Calculated properties

compound; case; functional; Cu–O distance in the transition state, breaking bond [Å]; ν‡ (magnitude of the imaginary frequency, fixed slab) [cm⁻¹]; q_ads(TS), net Bader charge [e]; zero-point vibrational energy correction to the forward reaction barrier [eV]
reaction Cu(CF3C(O)CC(CF3)O)(vtms)* → Cu(vtms)* + CF3C(O)CC(CF3)O* on Al/Cu-terminated η2-CuAl(001) (axes b < c < a); vtms: vinyltrimethylsilane, SiC5H12; rev-vdW-DF2; 2.27; 51; -2.97; -0.02